DFT results

Calculations on Co3Ru deposited on a-HfO2 with r2SCAN meta-GGA (remark: a learned potential made the glass; this method failed a lab check: effective work function on HfO₂) yield an effective work function of 4.300 eV.
Calculations on crystalline TaZrC2 deposited on a-HfSiO4, with 7 O/nm² at the interface with r2SCAN meta-GGA (remark: a learned potential made the glass; this method failed its lab check) yield an effective work function of 3.918 eV.
Calculations on crystalline Ta3TiN4 deposited on a-Al2O3 with r2SCAN meta-GGA (remark: a learned potential made the glass; this method failed its lab check) yield an effective work function of 5.228 eV.
Calculations on crystalline MoNb deposited on a-Al2O3, with 2 O/nm² at the interface with r2SCAN meta-GGA (remark: a learned potential made the glass; this method failed its lab check) yield an effective work function of 4.073 eV.
With r2SCAN meta-GGA, we obtain for crystalline Cu3Ta deposited on a-HfSiO4 (remark: a learned potential made the glass; this method failed its lab check) an effective work function of 4.128 eV.
With r2SCAN meta-GGA, we obtain for Zr3Hf deposited on a-HfSiO4 (remark: a learned potential made the glass; this method failed a lab check: effective work function on HfO₂) an effective work function of 3.980 eV.
Calculations on crystalline Ti3ZrN4 deposited on a-Al2O3, with 4.5 O/nm² at the interface with r2SCAN meta-GGA (remark: a learned potential made the glass; this method failed its lab check) yield an effective work function of 4.820 eV.
Calculations on crystalline Ti3NbN4 deposited on a-Al2O3, with 7 O/nm² at the interface with r2SCAN meta-GGA (remark: a learned potential made the glass; this method failed its lab check) yield an effective work function of 5.775 eV.
Calculations on crystalline Cu deposited on a-Al2O3, with 2 O/nm² at the interface with r2SCAN meta-GGA (remark: a learned potential made the glass; this method failed its lab check) yield an effective work function of 5.017 eV.
With r2SCAN meta-GGA, we obtain for largely disordered HfLu deposited on a-HfO2, with 7 O/nm² at the interface (remark: a learned potential made the glass; this method failed its lab check) an effective work function of 3.314 eV.
With r2SCAN meta-GGA, we obtain for NbY deposited on a-ZrO2 (remark: a learned potential made the glass; this method failed a lab check: effective work function on HfO₂) an effective work function of 3.608 eV.
Calculations on largely disordered Ca3Nb on amorphous Al2O3 with 4.5 O/nm² between them with r2SCAN meta-GGA (remark: a learned potential made the glass; this method failed its lab check) yield an effective work function of 3.268 eV.
With r2SCAN meta-GGA, we obtain for crystalline Ru3Ti deposited on a-Al2O3, with 7 O/nm² at the interface (remark: a learned potential made the glass; this method failed its lab check) an effective work function of 5.195 eV.
Calculations on crystalline Cu3Pt deposited on a-ZrO2, with 7 O/nm² at the interface with r2SCAN meta-GGA (remark: a learned potential made the glass; this method failed its lab check) yield an effective work function of 5.774 eV.
With r2SCAN meta-GGA, we obtain for Al3Zr on amorphous ZrO2 (remark: a learned potential made the glass; this method failed a lab check: effective work function on HfO₂) an effective work function of 3.732 eV.
Calculations on crystalline TiC deposited on a-ZrO2, with 4.5 O/nm² at the interface with r2SCAN meta-GGA (remark: a learned potential made the glass; this method failed its lab check) yield an effective work function of 3.627 eV.
With r2SCAN meta-GGA, we obtain for crystalline NbVN2 deposited on a-Al2O3 (remark: a learned potential made the glass; this method failed its lab check) an effective work function of 3.533 eV.
Calculations on MgTa on amorphous HfSiO4 with r2SCAN meta-GGA (remark: a learned potential made the glass; this method failed a lab check: effective work function on HfO₂) yield an effective work function of 3.752 eV.
Calculations on Pt3Be deposited on a-HfO2 with r2SCAN meta-GGA (remark: a learned potential made the glass; this method failed a lab check: effective work function on HfO₂) yield an effective work function of 4.810 eV.
Calculations on crystalline Mo3V deposited on a-Al2O3, with 4.5 O/nm² at the interface with r2SCAN meta-GGA (remark: a learned potential made the glass; this method failed its lab check) yield an effective work function of 4.209 eV.
Calculations on Tl3Nb deposited on a-SiO2 with r2SCAN meta-GGA (remark: a learned potential made the glass) yield an effective work function of 3.736 eV, a work function of the parted electrode of 3.696 eV and a unrelaxed work of separation of 0.085 J/m².
Calculations on crystalline Pt3Ti deposited on a-ZrO2, with 7 O/nm² at the interface with r2SCAN meta-GGA (remark: a learned potential made the glass; this method failed its lab check) yield an effective work function of 5.266 eV.
Calculations on crystalline MoC deposited on a-Al2O3, with 2 O/nm² at the interface with r2SCAN meta-GGA (remark: a learned potential made the glass; this method failed its lab check) yield an effective work function of 4.241 eV.
With r2SCAN meta-GGA, we obtain for crystalline ScTaN2 deposited on a-HfO2, with 7 O/nm² at the interface (remark: a learned potential made the glass; this method failed its lab check) an effective work function of 4.632 eV.